First-principles data

bare Ru(0001), surface Ru atom (bonded to 9 Ru, and to C and Si of the adsorbate; 0.2 Å above the adsorbate-free surface's top heavy atom) beside reacted SiMe3F (split into C2H6FSi (on Ru) and CH3 (on Ru)), coverage 0.99 per nm² / r²SCAN ΔSCF on r²SCAN+rVV10 geometries (remark: its lab check passed, but had no case like this; other products may be lower) / Ru 3d5/2 core-level binding energy relative to EF (calibrated against one experimental peak) 279.78 eV / Ru 3d5/2 core-level shift with respect to the substrate line -0.21 eV / Ru 3d5/2 XPS shift due to initial-state effects, measured from the substrate's own peak -0.26 eV / screening component of the substrate-referenced ruthenium 3d5/2 binding-energy shift 0.05 eV